formula  system  theory  remark  result
In-Ga-Zn oxide (amorphous, 1:3:6 metal atomic ratio)  Ga atom (bonded to 4 O; 3.60 Å from the defect) at an O vacancy (charge 0; the missing O was bonded to 1 Ga and 3 Zn; nearest metals Ga at 1.6 Å, Zn at 1.6 Å, Zn at 2.1 Å, Zn at 2.4 Å and Ga at 3.4 Å)  HSE06 on r²SCAN geometries  such values missed their lab check; a learned potential made the glass  nuclear quadrupole coupling constant C_Q of ⁷¹Ga 18.3 MHz
amorphous Ga-Zn mixed oxide with a molar Ga-to-Zn ratio of 5:1  Ga atom (bonded to 4 O; 3.75 Å from the defect) at an O vacancy holding two H (charge +2; as one H on metal and a hydroxyl; the missing O was bonded to 3 Ga; nearest metals Ga at 1.8 Å, Ga at 1.8 Å, Ga at 2.5 Å, Ga at 3.3 Å and Ga at 3.4 Å)  LAK on r²SCAN geometries  such values missed their lab check; a learned potential made the glass  nuclear quadrupole coupling constant C_Q of ⁷¹Ga 13.1 MHz
In-Ga-Zn oxide (amorphous, 1:4:1 metal atomic ratio)  Ga atom (bonded to 4 O; 2.43 Å from the defect) at an O vacancy (charge 0; the missing O was bonded to 3 Ga; nearest metals Ga at 1.4 Å, Ga at 1.7 Å, Ga at 2.4 Å, Ga at 3.5 Å and In at 3.6 Å)  LAK on r²SCAN geometries  such values missed their lab check; a learned potential made the glass  nuclear quadrupole coupling constant C_Q of ⁷¹Ga 26.5 MHz
amorphous Ga-Zn mixed oxide with a molar Ga-to-Zn ratio of 1:1  Ga atom (bonded to 4 O at 1.81 to 1.88 Å) (the higher in coupling of 2 such), quenched sample no. 5, free of defects  HSE06 on r²SCAN geometries  such values missed their lab check; a learned potential made the glass  nuclear quadrupole coupling constant C_Q of ⁷¹Ga 15.6 MHz
In-Ga-Zn oxide (amorphous, 1:2:1 metal atomic ratio)  Ga atom (bonded to 4 O; 3.40 Å from the defect) at an O vacancy (charge +2; the missing O was bonded to 1 In and 3 Ga; nearest metals In at 2.0 Å, Ga at 2.3 Å, Ga at 2.3 Å, Ga at 2.6 Å and Ga at 3.4 Å)  LAK on r²SCAN geometries  such values missed their lab check; a learned potential made the glass; includes a lasting rearrangement of the glass  nuclear quadrupole coupling constant C_Q of ⁷¹Ga 9.2 MHz
amorphous In-Ga oxide (In:Ga = 1:5)  Ga atom (bonded to 5 O; 3.96 Å from the defect) at an O vacancy holding one H (charge -1; as H on metal; the missing O was bonded to 1 In and 2 Ga; nearest metals In at 1.9 Å, Ga at 2.0 Å, Ga at 2.8 Å, Ga at 3.5 Å and Ga at 3.6 Å)  r²SCAN  such values missed their lab check; a learned potential made the glass; it may ionize in a larger cell; metals trap two of the electrons, and in HSE06 such forms are almost never as stable as charge +1  nuclear quadrupole coupling constant C_Q of ⁷¹Ga 13.0 MHz; electric field gradient asymmetry parameter 0.57
In-Ga-Zn oxide (amorphous, 1:1:2 metal atomic ratio)  Ga atom (bonded to 4 O; 3.24 Å from the defect) at interstitial H (charge -1; as a hydroxyl; nearest metals Zn at 2.4 Å, Zn at 2.4 Å, Zn at 2.5 Å, Zn at 2.8 Å and In at 2.9 Å)  HSE06 on r²SCAN geometries  such values missed their lab check; a learned potential made the glass; it may ionize in a larger cell; metals trap two of the electrons, and in HSE06 such forms are almost never as stable as charge +1; includes a lasting rearrangement of the glass  nuclear quadrupole coupling constant C_Q of ⁷¹Ga 9.6 MHz
In-Ga-Zn oxide (amorphous, 5:1:6 metal atomic ratio)  Ga atom (bonded to 4 O at 1.82 to 1.97 Å), quenched sample no. 6, free of defects  r²SCAN  such values missed their lab check; a learned potential made the glass  nuclear quadrupole coupling constant C_Q of ⁷¹Ga 25.1 MHz; electric field gradient asymmetry parameter 0.49
amorphous Ga-Zn mixed oxide with a molar Ga-to-Zn ratio of 1:5  Ga atom (bonded to 4 O at 1.84 to 1.86 Å), quenched sample no. 3, free of defects  HSE06 on r²SCAN geometries  such values missed their lab check; a learned potential made the glass  nuclear quadrupole coupling constant C_Q of ⁷¹Ga 13.8 MHz
In-Ga-Zn oxide (amorphous, 4:2:3 metal atomic ratio)  Ga atom (neighbours O at 1.82, 1.87 and 1.89 Å; H at 1.58 Å; nearest metal Zn at 3.20 Å; 1.58 Å from the defect) at an O vacancy with one H 3.4 Å away (charge -1; as H on metal; the missing O was bonded to 1 In, 1 Ga and 2 Zn; the metals nearest to the vacant site are In at 1.4 Å, In at 2.1 Å, In at 2.1 Å, Zn at 3.0 Å and Ga at 3.4 Å)  HSE06 on r²SCAN geometries  such values missed their lab check; a learned potential made the glass; metals trap two of the electrons, and in HSE06 such forms are almost never as stable as charge +1  nuclear quadrupole coupling constant C_Q of ⁷¹Ga 17.6 MHz; electric field gradient asymmetry parameter 0.67
In-Ga-Zn oxide (amorphous, 2:1:1 metal atomic ratio)  Ga atom (bonded to 5 O; 3.84 Å from the defect) at an O vacancy with one H 2.6 Å away (charge -1; as H on metal; the missing O was bonded to 1 In, 1 Ga and 2 Zn; the metals nearest to the vacant site are Ga at 1.6 Å, In at 1.7 Å, Zn at 2.2 Å, Zn at 2.3 Å and Zn at 3.6 Å)  HSE06 on r²SCAN geometries  such values missed their lab check; a learned potential made the glass; metals trap two of the electrons, and in HSE06 such forms are almost never as stable as charge +1; the sign means little, as η is near 1  nuclear quadrupole coupling constant C_Q of ⁷¹Ga 12.5 MHz
amorphous In-Ga oxide (In:Ga = 2:1)  Ga atom (neighbours O at 1.83, 1.83 and 1.84 Å; H at 1.57 Å; nearest metal In at 3.21 Å; 1.58 Å from the defect) at interstitial H (charge -1; as H on metal; nearest metals Ga at 1.6 Å, In at 2.1 Å, In at 2.6 Å, In at 3.2 Å and In at 3.5 Å)  LAK on r²SCAN geometries  such values missed their lab check; a learned potential made the glass; usually not the lowest form at this charge  nuclear quadrupole coupling constant C_Q of ⁷¹Ga 9.8 MHz; electric field gradient asymmetry parameter 0.33
amorphous Ga2O3 (a-Ga2O3)  Ga atom (bonded to 5 O; 3.09 Å from the defect) at interstitial H (charge -1; as a hydroxyl; nearest metals Ga at 2.5 Å, Ga at 2.5 Å, Ga at 2.8 Å, Ga at 2.9 Å and Ga at 3.1 Å)  LAK on r²SCAN geometries  such values missed their lab check; a learned potential made the glass; metals trap two of the electrons  nuclear quadrupole coupling constant C_Q of ⁷¹Ga 4.4 MHz
In-Ga-Zn oxide (amorphous, 2:1:2 metal atomic ratio)  Ga atom (with a share of the trapped electrons; neighbours O at 1.91, 1.96 and 2.01 Å; nearest metal In at 2.78 Å; 1.56 Å from the defect) at an O vacancy with one H 2.2 Å away (charge -1; as H on metal; the missing O was bonded to 3 In and 1 Ga; the metals nearest to the vacant site are Ga at 1.6 Å, In at 2.2 Å, In at 2.5 Å, In at 2.5 Å and Ga at 3.4 Å)  LAK on r²SCAN geometries  such values missed their lab check; a learned potential made the glass; it may ionize in a larger cell; metals trap two of the electrons, and in HSE06 such forms are almost never as stable as charge +1  nuclear quadrupole coupling constant C_Q of ⁷¹Ga -25.9 MHz; electric field gradient asymmetry parameter 0.20
In-Ga-Zn oxide (amorphous, 1:1:4 metal atomic ratio)  Ga atom (bonded to 5 O; 3.82 Å from the defect) at an O vacancy with one H 3.4 Å away (charge -1; as H on metal; the missing O was bonded to 1 Ga and 2 Zn; the metals nearest to the vacant site are Zn at 1.6 Å, Zn at 1.7 Å, Zn at 2.1 Å, Zn at 2.2 Å and Zn at 3.3 Å)  r²SCAN  such values missed their lab check; a learned potential made the glass; it may ionize in a larger cell; metals trap two of the electrons, and in HSE06 such forms are almost never as stable as charge +1; includes a lasting rearrangement of the glass  nuclear quadrupole coupling constant C_Q of ⁷¹Ga 11.3 MHz; electric field gradient asymmetry parameter 0.52
amorphous InGaZnO4 (cooled at 3 K/ps)  Ga atom (bonded to 5 O at 1.88 to 2.04 Å), defect-free, quenched sample 6  r²SCAN  such values missed their lab check; a learned potential made the glass; the sign means little, as η is near 1  nuclear quadrupole coupling constant C_Q of ⁷¹Ga 13.1 MHz; electric field gradient asymmetry parameter 0.93
In-Ga-Zn oxide (amorphous, 3:1:1 metal atomic ratio)  Ga atom (bonded to 4 O; 3.12 Å from the defect) at interstitial H (charge +1; as a hydroxyl; nearest metals Zn at 2.3 Å, In at 2.6 Å, In at 2.6 Å, In at 2.6 Å and In at 3.0 Å)  HSE06 on r²SCAN geometries  such values missed their lab check; a learned potential made the glass; the structure isn't a minimum in HSE06; includes a lasting rearrangement of the glass  nuclear quadrupole coupling constant C_Q of ⁷¹Ga -14.5 MHz
amorphous Ga-Zn mixed oxide with a molar Ga-to-Zn ratio of 2:1  Ga atom (with a share of the trapped electrons; neighbours O at 1.94, 1.94 and 2.23 Å; H at 1.76 Å; nearest metal Ga at 2.50 Å; 1.74 Å from the defect) at an O vacancy with one H 3.0 Å away (charge -1; as H on metal; the missing O was bonded to 2 Ga and 2 Zn; the metals nearest to the vacant site are Ga at 1.1 Å, Ga at 1.7 Å, Zn at 2.5 Å, Ga at 3.2 Å and Zn at 3.4 Å)  LAK on r²SCAN geometries  such values missed their lab check; a learned potential made the glass; metals trap two of the electrons; includes a lasting rearrangement of the glass; the sign means little, as η is near 1  nuclear quadrupole coupling constant C_Q of ⁷¹Ga -19.1 MHz; electric field gradient asymmetry parameter 0.83
In-Ga-Zn oxide (amorphous, 10:1:1 metal atomic ratio)  Ga atom (bonded to 4 O; 3.32 Å from the defect) at interstitial H (charge -1; as H on metal; nearest metals In at 1.8 Å, Zn at 2.7 Å, In at 2.9 Å, In at 3.3 Å and Ga at 3.3 Å)  r²SCAN  such values missed their lab check; a learned potential made the glass; the structure isn't a minimum in HSE06; usually not the lowest form at this charge  nuclear quadrupole coupling constant C_Q of ⁷¹Ga 12.9 MHz; electric field gradient asymmetry parameter 0.19
amorphous In-Ga mixed oxide with a molar In-to-Ga ratio of 1:2  Ga atom (with a share of the trapped electrons; neighbours O at 1.86, 1.91 and 2.28 Å; H at 1.79 Å; nearest metal Ga at 2.47 Å; 1.38 Å from the defect) at an O vacancy holding one H (charge -1; as H on metal; the missing O was bonded to 2 Ga; nearest metals Ga at 1.4 Å, Ga at 1.7 Å, Ga at 2.6 Å, In at 2.9 Å and In at 3.5 Å)  r²SCAN  such values missed their lab check; a learned potential made the glass; metals trap two of the electrons, and in HSE06 such forms are almost never as stable as charge +1  nuclear quadrupole coupling constant C_Q of ⁷¹Ga -23.5 MHz; electric field gradient asymmetry parameter 0.89
In-Ga-Zn oxide (amorphous, 1:3:2 metal atomic ratio)  Ga atom (bonded to 4 O; 3.58 Å from the defect) at interstitial H (charge -1; as a hydroxyl; nearest metals Zn at 2.7 Å, Ga at 2.7 Å, Ga at 2.9 Å, In at 2.9 Å and Ga at 3.2 Å)  LAK on r²SCAN geometries  such values missed their lab check; a learned potential made the glass; metals trap two of the electrons, and in HSE06 such forms are almost never as stable as charge +1  nuclear quadrupole coupling constant C_Q of ⁷¹Ga 23.5 MHz
In-Ga-Zn oxide (amorphous, 3:2:1 metal atomic ratio)  Ga atom (bonded to 4 O at 1.82 to 1.89 Å) (the lower in coupling of 2 such), quenched sample no. 7, free of defects  r²SCAN  such values missed their lab check; a learned potential made the glass  nuclear quadrupole coupling constant C_Q of ⁷¹Ga 14.0 MHz; electric field gradient asymmetry parameter 0.59
amorphous Ga-Zn mixed oxide with a molar Ga-to-Zn ratio of 1:2  Ga atom (bonded to 4 O; 2.52 Å from the defect) at interstitial H (charge -1; as a hydroxyl; nearest metals Zn at 2.4 Å, Zn at 2.4 Å, Ga at 2.5 Å, Zn at 2.9 Å and Zn at 3.1 Å)  LAK on r²SCAN geometries  such values missed their lab check; a learned potential made the glass; metals trap two of the electrons, and in HSE06 such forms are almost never as stable as charge +1; includes a lasting rearrangement of the glass  nuclear quadrupole coupling constant C_Q of ⁷¹Ga -10.9 MHz
In-Ga-Zn oxide (amorphous, 2:3:1 metal atomic ratio)  Ga atom (bonded to 4 O; 2.42 Å from the defect) at an O vacancy holding two H (charge 0; as two H on metals; the missing O was bonded to 1 In and 2 Ga; nearest metals Ga at 1.8 Å, In at 2.2 Å, Ga at 2.4 Å, Ga at 3.4 Å and Ga at 3.8 Å)  r²SCAN  such values missed their lab check; a learned potential made the glass  nuclear quadrupole coupling constant C_Q of ⁷¹Ga 27.7 MHz; electric field gradient asymmetry parameter 0.45
amorphous In-Ga mixed oxide with a molar In-to-Ga ratio of 1:1  Ga atom (bonded to 4 O; 2.40 Å from the defect) at interstitial H (charge -1; as a hydroxyl; nearest metals Ga at 2.4 Å, In at 2.5 Å, In at 2.6 Å, Ga at 2.6 Å and Ga at 2.8 Å)  r²SCAN  such values missed their lab check; a learned potential made the glass; it may ionize in a larger cell; metals trap two of the electrons, and in HSE06 such forms are almost never as stable as charge +1; includes a lasting rearrangement of the glass  nuclear quadrupole coupling constant C_Q of ⁷¹Ga -9.2 MHz; electric field gradient asymmetry parameter 0.47